First-principles data

With TASK, we obtain for O-site C with added H close to the a-SiO2/a-InGaZnO4 interface (6.7 Å into the amorphous InGaZnO4 from interface 2) (remark: one site in one model; a metastable level in HSE06; the glass itself may hold the carrier; the passivant doesn't stay bonded at the defect; includes a wider rearrangement of the stack; an unsure charge correction; the same calculation in HSE06 missed its lab check) a defect level (+5/+4) above EV of a-InGaZnO4 of 1.80 eV.